Calculated properties

We ran r2SCAN on HSE06 geometries on a pair made of sulfur on a lattice site and silicon on a lattice site in diamond (carbon) (charge -1, spin 1/2, about Cs symmetry, nucleus: C with 4 C at 1.51 to 1.55 Å, 5.3 Å from the atom with the most spin, mean of 2 alike) (remark: in a test radical the isotropic part was over 25% off the all-electron value) and found that its isotropic ¹³C hyperfine coupling a is 22.1 MHz and its axial ¹³C hyperfine coupling b (A∥ = a + 2b) is 1.05 MHz. When the aqueous cleavage of the Si-H bond of Si(SiH3)3-H (a cluster model of silicon) by HF (6 further explicit waters, etchant at 1 mol/L, associative path) is calculated with LC-ωPBE-D3(BJ)/SMD//B3LYP-D4 (remark: this method missed its lab check; the change with temperature is unreliable), the log10 of the Eyring rate per bond in s⁻¹ (80 °C, 1 mol/L of etchant) is -3.4.